First-principles data

## beta-Si3N4 (P63/m), Mn on Si's site, charge -1, spin 2, about Cs symmetry, nucleus: N with 2 Si at 1.67 Å and 1 Mn at 1.93 Å, 1.93 Å from the atom with the most spin, mean of 2 alike
r²SCAN on HSE06 geometries results
remark: in a test radical the isotropic part was over 25% off the all-electron value
isotropic hyperfine parameter A_iso of ¹⁴N: 3.02 MHz
nitrogen-14 anisotropic hyperfine parameter (A∥ − a)/2: 0.83 MHz

## hexagonal gallium(III) nitride, (v_Ga–O_N) defect complex, charge +1, spin 3/2, about Cs symmetry, nucleus: N with 3 Ga at 1.93 to 1.94 Å, with the most spin, mean of 3 alike
HSE06 results
remark: a state with opposed spins is lower; the ground state is unsure
isotropic hyperfine parameter A_iso of ¹⁴N: 11.2 MHz
nitrogen-14 anisotropic hyperfine parameter (A∥ − a)/2: 13.1 MHz
¹⁴N NQCC: 4.50 MHz
nuclear quadrupole coupling asymmetry η: 0.02
spin-up minus spin-down electron count in the atom's Voronoi cell: 0.879 electrons
Ns↑ − Ns↓ in the atom's PAW sphere: 0.023 electrons